{"compound": "reaction cyclo[C(CHC)CCHCHCH]* → cyclo[CCCHCHCH]* + CHC* on Al-terminated RuAl(100)", "method": "optB88-vdW//rev-vdW-DF2", "remark": "the same calculation in rev-vdW-DF2 missed its lab check", "intrinsic activation energy of the surface step, from the adsorbed reactant [eV]": 1.36}